Computed values

trigonal As4Cu2Fe2Sr3 (P-3m1), La_Sr defect (next to 6 As and 6 Cu), on 1 of 9 sublattice sites by DFT-PBEsol → average DOS within approximately ±0.4 eV of the Fermi level 0.581 states/eV per atom, spin polarization near the Fermi level -36.25 %, cell spin magnetic moment 13.35 Bohr magnetons, largest atomic spin magnetic moment 2.136 Bohr magnetons
trigonal S3SnTeZr (P3m1), neutral Li_i defect, 24-atom host supercell by OFR2 → average DOS within approximately ±0.4 eV of the Fermi level 0.264 states/eV per atom
Mg2Co3Ga (R-3m) by DFT-PBEsol → average DOS within approximately ±0.4 eV of the Fermi level 0.893 states/eV per atom, spin polarization near the Fermi level -54.68 %, largest atomic spin magnetic moment 1.278 Bohr magnetons
orthorhombic NbPd4Ta (Cmmm) by DFT-HSE06 → average DOS within approximately ±0.4 eV of the Fermi level 0.367 states/eV per atom, formation energy referenced to the I4/mmm phases of TaPd2 and NbPd2 -0.806 meV per atom